{"formula": "BClBrI", "sg": "P21/m, No. 11", "case": "at 2 gigapascals", "xc": "PET-OMat-S+D3(BJ) (machine-learned potential)", "lowest optical phonon frequency at Γ (imaginary shown as negative) [cm⁻¹]": 40.11}
{"formula": "InGa2NAs2", "sg": "Imm2, No. 44", "case": "strained +1.12% in shear between [100] and [001]", "xc": "r2SCAN", "lowest optical phonon frequency at Γ (imaginary shown as negative) [cm⁻¹]": 62.98}
{"formula": "ordered SrLuCuSe1.5S1.5", "sg": "Cm, No. 8", "case": "+3% uniaxial strain parallel to [010]", "xc": "PBEsol", "lowest optical phonon frequency at Γ (imaginary shown as negative) [cm⁻¹]": 49.18, "orientationally averaged electronic relative permittivity ε_r,∞": 7.473, "n_∞ (orientational average)": 2.734}
{"formula": "Na2HgSiS4", "sg": "I-42m, No. 121", "case": "using the Na2HgSiSe4 cell parameters", "xc": "HISS", "lowest optical phonon frequency at Γ (imaginary shown as negative) [cm⁻¹]": 50.43}
{"formula": "Lu10CuAu", "sg": "I4/mmm, No. 139", "case": "-1.2% uniaxial strain parallel to [001]", "xc": "PET-OMAD-S (machine-learned potential)", "lowest optical phonon frequency at Γ (imaginary shown as negative) [cm⁻¹]": 43.97}
{"formula": "CoPt2Cu", "sg": "Pmmm, No. 47", "xc": "LDA", "lowest optical phonon frequency at Γ (imaginary shown as negative) [cm⁻¹]": 88.86}
{"formula": "ordered Cd0.4Zn0.6S0.4Te0.6", "sg": "R3m, No. 160", "case": "biaxial ε_∥ = +1.6%, (0001) plane", "xc": "r2SCAN", "lowest optical phonon frequency at Γ (imaginary shown as negative) [cm⁻¹]": 25.67}
{"formula": "LaRhPdAu", "sg": "Pmmm, No. 47", "xc": "PBEsol", "lowest optical phonon frequency at Γ (imaginary shown as negative) [cm⁻¹]": 84.02, "electron-phonon coupling constant λ": 0.202, "electron MFP at 300 K [nm]": 13.55}